At the DFT (r2SCAN) level, the (1 0 0) facet of Ge4 Si1 Sn1 (I-4m2, #119) (slab thickness 4.1 Å, H-passivated) shows an ionization potential of 4.84 eV.
At the DFT (r2SCAN) level, a neutral sulfur monovacancy (site 1 of 4) in Co1 Li2 S4 Sn1 (Pc, #7) (cell size N_atoms = 32) shows a calculated widest gap near the Fermi level of 1.239 eV and a calculated gap between filled and empty levels of 1.239 eV. Measurements on undoped Co1 Li2 S4 Sn1 (monoclinic, Pc) find a band gap of 2.42 eV.
According to DFT-PBEsol, Co1 Pd1 Pt1 V1 (I-4m2, #119) (remark: doubtful) has an energy of formation of -0.27 eV per atom.
At the DFT-PBEsol level, Ba1 Rh4 Si4 (I4/m, #87) shows a density of states within about 0.4 eV of the Fermi level of 0.353 states/eV per atom.
According to SOGGA, the (0 0 1) facet of Al2 Co1 Y1 (Cmcm, #63) (d_slab = 14.0 Å) has a calculated band gap of 0.00 eV.
At the DFT-PBEsol level, the (11-20) surface of Sr4Te3 (R-3m) (11.5 Å film) shows a surface energy of 0.57 J/m².
According to vdW-DF3-opt1, Ba4 Cu1 Pd1 Zn2 (P-6m2, #187) has a density of states within about 0.4 eV of the Fermi level of 0.869 states/eV per atom.
At the DFT (r2SCAN) level, CdSnAsSb (R3m) shows an energy of formation of -0.12 eV per atom.